{"formula": "CdZn4S5", "sg": "R3m, rhombohedral", "xc": "PET-OMat-S (machine-learned potential)", "formation enthalpy [eV/atom]": -0.8}
{"formula": "Mg2ZnO3", "sg": "C2/m, monoclinic", "xc": "BEEF-vdW", "formation enthalpy [eV/atom]": -2.3}
{"formula": "Mg2Cd2ZnTe5", "sg": "Imm2", "xc": "PET-MAD-S 1.6 (machine-learned potential)", "formation enthalpy [eV/atom]": -0.8}
{"formula": "ScMnGe", "sg": "P-62m, hexagonal", "xc": "optB88-vdW", "remark": "doubtful: it includes the strain energy of another functional's geometry", "formation enthalpy [eV/atom]": -0.5}
{"formula": "In2Al3GaAs4P2", "sg": "Cm, monoclinic", "xc": "DFT (r2SCAN)", "formation enthalpy [eV/atom]": -0.5}
{"formula": "BeInAlSe4", "sg": "I-4, tetragonal", "xc": "r2SCAN+rVV10", "formation enthalpy [eV/atom]": -0.9}
{"formula": "SrO2", "sg": "Immm, orthorhombic", "xc": "RPA@r2SCAN", "formation enthalpy [eV/atom]": -2.1, "expt.": "SrO2 (tetragonal, I4/mmm): formation enthalpy = -153.2 kcal/mol, or -2.214 eV/atom (298 K)"}
{"formula": "Hg6S3SeTe2", "sg": "C2/m, monoclinic", "xc": "DFT-PBEsol", "formation enthalpy [eV/atom]": -0.1}
{"formula": "YRu2GeP", "sg": "I4mm, tetragonal", "xc": "LAK", "remark": "doubtful: it includes the strain energy of another functional's geometry", "formation enthalpy [eV/atom]": -0.9}
{"formula": "LiNbCu4", "sg": "F-43m, cubic", "xc": "PET-OMat-S (machine-learned potential)", "formation enthalpy [eV/atom]": 0.1}
{"formula": "Hg3ZnS4", "sg": "R3m, rhombohedral", "xc": "PBEsol+D3(BJ)", "formation enthalpy [eV/atom]": -0.4}
{"formula": "Mg6Ga2N", "sg": "Fm-3m", "xc": "WC", "formation enthalpy [eV/atom]": -0.3}
{"formula": "In4PAsSb2", "sg": "P-4m2", "xc": "DFT (LDA)", "formation enthalpy [eV/atom]": -0.1}
{"formula": "PdNiGe", "sg": "P4/nmm, tetragonal", "xc": "hybrid DFT (HSE06)", "formation enthalpy [eV/atom]": -0.6}
{"formula": "Hf4PtZn", "sg": "P4/mmm, tetragonal", "xc": "DFT-PBEsol", "formation enthalpy [eV/atom]": -0.5}
{"formula": "ZnAl2SnN4", "sg": "I-4", "xc": "PET-OMAD-S+D3(BJ) (machine-learned potential)", "formation enthalpy [eV/atom]": -0.8}
{"formula": "K2Na2SeTe", "sg": "P4mm, tetragonal", "xc": "SCAN", "formation enthalpy [eV/atom]": -1.2}
{"formula": "Hf2VCN2", "sg": "Cm, monoclinic", "xc": "BLYP", "remark": "doubtful: it includes the strain energy of another functional's geometry", "formation enthalpy [eV/atom]": -1.0}
{"formula": "RhCu3", "sg": "Cmmm, orthorhombic", "xc": "rSCAN", "formation enthalpy [eV/atom]": 0.0}
{"formula": "Cs2NaInI4", "sg": "P2/m, monoclinic", "xc": "AM05", "formation enthalpy [eV/atom]": -1.2}
{"formula": "TiPd7", "sg": "I4/mmm", "xc": "DFT (r2SCAN)", "formation enthalpy [eV/atom]": -0.4}
{"formula": "ScTaP2", "sg": "R-3m", "xc": "hybrid DFT (HSE06)", "formation enthalpy [eV/atom]": -1.2}
{"formula": "NaIrTe2", "sg": "P-3m1, trigonal", "xc": "DFT-PBEsol", "formation enthalpy [eV/atom]": -0.5}
{"formula": "Hf4LiCu", "sg": "Cmmm, orthorhombic", "xc": "DFT (r2SCAN)", "formation enthalpy [eV/atom]": 0.0}
{"formula": "MgZn2S2Te", "sg": "Imm2", "xc": "PET-MAD-S 1.6 (machine-learned potential)", "formation enthalpy [eV/atom]": -1.0}
{"formula": "AlSiO3", "sg": "P-31m", "xc": "DFT (r2SCAN)", "formation enthalpy [eV/atom]": -2.9}
{"formula": "P2S3", "sg": "Pnma, orthorhombic", "xc": "rVV10", "formation enthalpy [eV/atom]": -0.1, "expt.": "P2S3 (phase not stated): formation enthalpy = -19.2 kcal/mol, or -0.167 eV/atom (298 K)"}
{"formula": "Zr3PtCu2Al3", "sg": "P-62m, hexagonal", "xc": "MS2", "formation enthalpy [eV/atom]": -0.7}
{"formula": "MnCoNi2Te8", "sg": "C2/m, monoclinic", "xc": "DFT (r2SCAN)", "remark": "not the ground state; doubtful: it includes the strain energy of another functional's geometry", "formation enthalpy [eV/atom]": -0.2}
{"formula": "Cs2ZrBrCl5", "sg": "Cm, monoclinic", "xc": "DFT (r2SCAN)", "formation enthalpy [eV/atom]": -2.3}
{"formula": "Ag2Cu2TiTe4", "sg": "I-42m", "xc": "DFT-PBEsol", "formation enthalpy [eV/atom]": -0.3}
{"formula": "ScRu3B2", "sg": "P6/mmm", "xc": "DFT (r2SCAN)", "formation enthalpy [eV/atom]": -0.5}